Computed values

Crystal & System & Method & Remark & Molecular ΔE$_{ads}$ (negative for binding) [eV] \\
\hline
amorphous MoO3 with 4.1 OH per nm² (a model of molybdenum's native oxide) & tetrakis(dimethylamido)hafnium adsorbed on a full inhibitor layer of acetylacetone (enol) (bound by Hacac + OH* → C5H7O2* + H2O; 4.1 per nm²), less one molecule per cell,, 1.46 nm² cell & rev-vdW-DF2//r2SCAN+rVV10 & not checked against measurements; includes a rearrangement of the surface; one patch of a glass that a learned potential made; the inhibitor has turned some surface atoms into loose molecules, and may etch & -1.00 \\
methylated amorphous SiO$_{2}$ with 2.8 Si-CH$_{3}$/nm² and 1.4 OH/nm² (model of SiOCH) & Si3H8 adsorbed, 1.45 nm² cell & optB88-vdW//r2SCAN+rVV10 & not checked against measurements; one patch of a glass that a learned potential made; the slab may have a lower form & -0.71 \\
clean Mo(110) & N,N-dimethylaniline adsorbed, 1.12 nm² cell & rev-vdW-DF2//r2SCAN+rVV10 & this method missed its lab check on desorption & -3.22 \\
clean Ru(0001) & tricarbonyl(trimethylenemethane)ruthenium adsorbed on a full inhibitor layer of iodoethane (bound by EtI → C2H4* + I* + ½ H2; 2.5 per nm²), less one molecule per cell,, 1.57 nm² cell & r2SCAN+rVV10 & not checked against measurements; the inhibitors move aside, over an unknown barrier & -3.47 \\
clean W(110) & (cyclopentadienyl)tris(dimethylamido)hafnium adsorbed on a full inhibitor layer of pyridine (bound by pyridine → C5H4N* + ½ H2; 4.7 per nm²), 1.48 nm² cell & optB88-vdW//r2SCAN+rVV10 & not checked against measurements & -0.87 \\
bare C54-TiSi2(001) & MoCl5 adsorbed on a full inhibitor layer of pyridine (bound by pyridine → C5H4N* + H*; 3.8 per nm²), less one molecule per cell,, 1.57 nm² cell & rev-vdW-DF2//r2SCAN+rVV10 & not checked against measurements; includes a rearrangement of the surface; the slab has a lower form & -4.05 \\
a-Al$_{2}$O$_{3}$ slab with 7.2 surface OH per nm² & Mo(CO)6 adsorbed on a full inhibitor layer of trichloro(propyl)silane (bound by Si(nPr)Cl3 + H* → SiC3H7Cl2* + HCl; 2.7 per nm²), less one molecule per cell,, 1.11 nm² cell & HSE06-D3(BJ)//r2SCAN+rVV10 & not checked against measurements; one patch of a glass that a learned potential made; the slab has a lower form & -0.92 \\
clean Cu(111) & benzenethiol adsorbed, 0.88 nm² cell & RPBE//r2SCAN+rVV10 & not checked against measurements & 0.48 \\
β-Si$_{3}$N$_{4}$(0001) with 6.0 × 10¹⁴ cm⁻² OH and 6.0 × 10¹⁴ cm⁻² NH & tricarbonyl(trimethylenemethane)ruthenium adsorbed on a full inhibitor layer of (dimethylamino)trimethylsilane (bound by SiMe3(NMe2) + H* → SiC3H9* + C2H7N; 2.0 per nm²), 1.50 nm² cell & r2SCAN+rVV10 & not checked against measurements; the slab has a lower form & -0.45 \\
a-HfO$_{2}$ slab with 6.7 surface OH per nm² & bis(ethylcyclopentadienyl)ruthenium adsorbed on a full inhibitor layer of butanethiol (bound by BuSH + OH* → C4H9S* + H2O; 3.3 per nm²), less one molecule per cell,, 1.19 nm² cell & r2SCAN+rVV10 & not checked against measurements; one patch of a glass that a learned potential made & -1.05 \\
pristine TiN(100) & MoF6 adsorbed on a full inhibitor layer of butanethiol (bound by BuSH → C4H9S* + ½ H2; 5.6 per nm²), 1.78 nm² cell & r2SCAN+rVV10 & not checked against measurements; its electronic state is in doubt; the adsorbed precursor is ionized, so this holds only at about one per cell; the reference layer relaxed to a lower form & -0.91 \\
AlN(0001) with 0.75 ML NH$_{2}$ + 0.25 ML NH$_{3}$ on the surface Al atoms & pyridine adsorbed, 1.00 nm² cell & optB88-vdW//r2SCAN+rVV10 & not checked against measurements; the polar slab has an unscreened field & -0.60 \\
disordered RuO2 layer on Ru(0001), with 3.8 OH per nm² (a model of ruthenium's native oxide) & bis(dimethylamino)dimethylsilane adsorbed, 1.57 nm² cell & optB88-vdW//r2SCAN+rVV10 & not checked against measurements; includes a change of the surface's moments; includes a rearrangement of the surface; its electronic state is in doubt; one patch of a glass that a learned potential made & -1.57 \\
hydroxylated m-ZrO$_{2}$($\bar{1}$11) slab carrying 4.5 bridging OH per nm² & MoOCl4 adsorbed, 1.33 nm² cell & rev-vdW-DF2//r2SCAN+rVV10 & not checked against measurements; includes a rearrangement of the surface & -2.02 \\
a-TiO$_{2}$ slab with 4.1 surface OH per nm² & HfCl4 adsorbed on a full inhibitor layer of trimethoxy(propyl)silane (bound by Si(nPr)(OMe)3 + H* → SiC5H13O2* + CH4O; 2.0 per nm²), 1.46 nm² cell & optB88-vdW//r2SCAN+rVV10 & not checked against measurements; it binds more strongly between the inhibitors; one patch of a glass that a learned potential made & -1.46 \\
clean (010) surface of orthorhombic NiSi (Pnma, b < a and b < c) & H2 adsorbed, 1.13 nm² cell & optB88-vdW//r2SCAN+rVV10 & not checked against measurements; the slab has a lower form & -0.10 \\